an O vacancy with added 2 F near the interface of monoclinic HfO2(001) on amorphous SiO2, 2.5 Å into the monoclinic HfO2 from interface 1 by TASK (remark: one site in one model; involves a charge at which the stack's own anions bond to each other; the same calculation in HSE06 missed its lab check) -> trap energy above the monoclinic HfO2 valence band, +2/+1 transition 0.11 eV